Calculated properties

Within r2SCAN+rVV10, DyHCl2 [P21/m] is found to have a shear modulus of 16 GPa and a Young's modulus of 40 GPa.
monoclinic RuNi2Ca4C5 [C2, #5] was studied in DFT-r2SCAN, where its formation energy equals -0.20 eV per atom.
Within DFT-r2SCAN, a rhombohedral Pb4AuPt2(0001) slab [R-3m, #166] is found to have a surface energy of 0.60 J/m².
Within Pollmann-Büttner model on r2SCAN+rVV10, with the ions' screening, Sr2ZnS3 [Pnma] is found to have a binding energy of the direct exciton with the ions' screening of 0.0659 eV and a radius of the direct exciton with the ions' screening of 10.9 Å.
orthorhombic Al2BeSiN4 [Pmn2_1, #31] was studied in G0W0 with the Bethe-Salpeter equation (from r2SCAN), where its computed optical gap by G0W0 and the Bethe-Salpeter equation equals 6.84 eV, its energy of the lowest direct exciton by G0W0 and the Bethe-Salpeter equation equals 6.86 eV and its computed binding energy of the exciton that the optical gap counts equals 0.40 eV.
tetragonal Sc4LiGeTe4 [I4/m, #87] was studied in r2SCAN+rVV10, with independent particles, where its film's extinction coefficient k at 365 nm equals 1.70 and its film's refractive index n at 365 nm equals 2.78.
orthorhombic GaCdSbTe [Pca2_1, #29] was studied in DFT-HSE06, where its computed band gap equals 1.20 eV.
rhombohedral Sc3Te4 [R3m, #160] was studied in r2SCAN+rVV10, where its density equals 5.33 g/cm³, its energy above competing phases equals 84 meV/atom, its cohesive energy equals 4.61 eV/atom and its states at Fermi level equals 0.34 per eV per atom.
Within DFT-r2SCAN, Ca2ZrF8 [P-421c] is found to have a formation energy of -4.15 eV per atom.
Within DFT-r2SCAN, an orthorhombic In2PtCa(010) slab [Cmcm, #63] is found to have a work function of 3.03 eV.
Within r2SCAN+rVV10, tetragonal Ti5Te4 [I4/m, #87] is found to have a density of 6.17 g/cm³, an energy above competing phases of -73 meV/atom, a cohesive energy of 4.64 eV/atom and a states at Fermi level of 0.49 per eV per atom.
Within DFT-r2SCAN, SrPd2Al5 [P4mm] is found to have a net magnetic moment of 0.00 μB per atom.